Computed values

Au1 Ga1 La1 (space group Imm2, orthorhombic) by DFT (PBEsol) => near-Fermi-level density of states (DOS, window half-width ≈ 0.4 eV) 0.547 states/eV per atom, polycrystalline shear modulus in the Voigt-Reuss-Hill approximation 35.92 GPa, aggregate Young's modulus Y (VRH) 94.19 GPa, max. Γ phonon freq. (computed cell) 183.5 cm-1, polarization-averaged intraband plasma energy 3.107 eV, orientationally averaged ρλ figure of merit 23.57 10⁻¹⁶ Ω m²
Cu3Au-type VPt3 by DFT (r2SCAN) => near-Fermi-level density of states (DOS, window half-width ≈ 0.4 eV) 0.877 states/eV per atom, spin polarisation near the Fermi level 57.80 %, maximum local spin moment 1.760 Bohr magnetons [experimental value: VPt3 (phase not stated): ordered moment = 1 μB (for V, 1.7 K, atomically ordered)]
V3CoIr2 (space group C2/m) by AM05 => near-Fermi-level density of states (DOS, window half-width ≈ 0.4 eV) 1.133 states/eV per atom
Co2InB2 (space group Cmmm) by mTASK => near-Fermi-level density of states (DOS, window half-width ≈ 0.4 eV) 0.446 states/eV per atom
ordered PtS0.5Se1.25Te0.25 (space group P3m1, trigonal) by HSE06+D3(BJ) (remark: doubtful: it relaxed to a cell whose proportions differ from the given one's by over 8%) => near-Fermi-level density of states (DOS, window half-width ≈ 0.4 eV) 0.209 states/eV per atom
ordered Zr2Ge0.5Si0.5 (space group I422, tetragonal) by DFT (PBEsol) => near-Fermi-level density of states (DOS, window half-width ≈ 0.4 eV) 0.588 states/eV per atom, max. Γ phonon freq. (computed cell) 326.3 cm-1
W2SiC (space group Imm2) by OFR2 => near-Fermi-level density of states (DOS, window half-width ≈ 0.4 eV) 0.282 states/eV per atom, energy of mixing ΔE_mix (reference states: WC and WSi, both in space group P-6m2) 386.2 meV atom⁻¹
ordered Hf0.5Zr2.5Rh2Cu (space group I4mm, tetragonal) by OFR2 => near-Fermi-level density of states (DOS, window half-width ≈ 0.4 eV) 0.825 states/eV per atom, energy of mixing ΔE_mix (reference states: Hf3Rh2Cu and Zr3Rh2Cu, both in space group P4/mmm) 3.383 meV atom⁻¹